DFT results

With RPBE//rev-vdW-DF2, we obtain for the reaction Rh(CH3)(CO)2* + H* → Rh(CO)2* + CH4* on Rh(111) (remark: this method puts whole depositions too far uphill) a reaction energy (each species adsorbed separately) of -0.35 eV.

With rev-vdW-DF2//r2SCAN+rVV10, we obtain for the reaction In* + F* + Hacac(g) → In(acac)* + HF(g) at a top In atom (originally bonded to 6 F) on InF3(01-12) surface (surface unit cell of 1.17 nm²) (remark: not checked against measurements) a reaction energy of the ligand's uptake of -0.32 eV.

With r2SCAN+rVV10, we obtain for polar o-HfO2 with 6.25% of the cations replaced by Ce (ε = -2% (biaxial), (001) film, Hf30Ce2O64 SQS supercell, uniform P reversal along the tetragonal-mediated path) a volume per cation site (at the transition state) of 32.70 Å³ and a calculated band gap (at the transition state) of 2.71 eV.

With r2SCAN on r2SCAN+rVV10 geometries, we obtain for reacted SiCl2 (split into ClSi (on Si) and Cl (on Si)) on clean (100) surface of silicon with p(2×2) ordering of buckled dimers (adsorbed at an areal density of 0.85/nm²) (remark: other products may be lower) a shift of the vacuum level by the adsorbate (relative to the adsorbate-free surface) of 0.05 eV.